Computed values

orthorhombic calcium metaplumbate(001) surface, film 8.5 angstroms in thickness | DFT-PBEsol | computed Eg: 0.68 eV
CdCu2S2SiTe2(110) surface (space group #42), film 8.6 angstroms in thickness | HSEsol | computed Eg: 1.09 eV
Cu2Si2Zr(100) surface (space group #139), film 7.4 angstroms in thickness | DFT-PBEsol | computed Eg: 0.00 eV
Nb9Ta2(001) surface (space group #12), film 6.2 angstroms in thickness | HSEsol | computed Eg: 0.00 eV
ScIrAl2 (space group Cmcm), (001) surface, 7.0 Å film | DFT (LDA) | computed Eg: 0.00 eV
AlIn5 (space group #65) | HSEsol | computed Eg: 0.00 eV
Bi3Hf (space group #63) | HISS | computed Eg: 0.00 eV
NiRu4(001) surface (space group #71), film 6.5 angstroms in thickness | HISS | computed Eg: 0.00 eV
CsCl-type NpAs (space group Pm-3m), (110) surface, 12.1 Å film | DFT-r2SCAN | computed Eg: 0.00 eV
Zr2TiGeO8 (space group Imm2), (010) surface, 9.9 Å film | HISS | computed Eg: 4.25 eV
AuBr5La4(010) surface (space group #12), film 8.1 angstroms in thickness | DFT-r2SCAN | computed Eg: 0.00 eV
Ge2Rh4Y(001) surface (space group #136), film 5.8 angstroms in thickness | HISS | computed Eg: 0.00 eV
Y3Cu2Pd2Ga4 (space group Cm) | mBEEF | computed Eg: 0.00 eV
Rh2ZnIn5 (space group P42/m), (001) surface, 10.7 Å film | DFT-HSE06 | computed Eg: 0.00 eV
AuInZr (space group #216) | DFT-r2SCAN | computed Eg: 0.60 eV
RbH2OF (space group Pnma), (010) surface, 4.1 Å film | HISS (remark: doubtful: the cells may differ in a second way, such as a distortion that only some of them made, so their differences needn't come from the stated change) | computed Eg: 7.51 eV
CuSb (space group #11) | r2SCAN-L | computed Eg: 0.00 eV
Ag4Cu(110) surface (space group #47), film 9.1 angstroms in thickness | vdW-DF3-opt1 | computed Eg: 0.00 eV
AgAsCaO4(100) surface (space group #82), film 8.4 angstroms in thickness | DFT-HSE06 | computed Eg: 3.44 eV
Cu2GeHgSe2Te2 (space group #42) | HSE12 (remark: doubtful) | computed Eg: 0.57 eV
TaNbMo2C4 (space group Cm) | HISS | computed Eg: 0.00 eV
GaAlGe, (110) film, about 11 Å thick (on the ordered crystal's own axes), with In for the outermost Al | DFT-HSE06 | computed Eg: 0.00 eV
Al7CaSr2 (space group #115) | vdW-DF | computed Eg: 0.00 eV
ClIPdSe (space group #2) | HSEsol | computed Eg: 1.35 eV
Al2MoO6 (space group #136) | WC | computed Eg: 0.79 eV
CsKS (space group #62) | optB88-vdW | computed Eg: 2.46 eV
Fe3MnPdPt, thin (110)-oriented layer, with a thickness of about 8 Å, orientation given in the ordered crystal's own axes | DFT-HSE06 | computed Eg: 0.00 eV
Sr2NF (strontium nitride fluoride), thin (001)-oriented layer, ~13 Å thick, outermost F replaced by Br | DFT-r2SCAN | computed Eg: 1.37 eV
BaF6V2 (space group #162) | DFT-HSE06 (remark: not the ground state) | computed Eg: 3.06 eV
La2RhAl4Ge2 (space group I4/mmm), (100) surface, 4.3 Å film | N12 | computed Eg: 0.00 eV
CoPPd(100) surface (space group #129), film 5.3 angstroms in thickness | r2SCAN+rVV10 | computed Eg: 0.00 eV
Mg2PtAg3O6, (010) film, about 14 Å thick ({11-20} on the underlying hexagonal axes), with Ca for the outermost Mg | DFT-PBEsol | computed Eg: 0.00 eV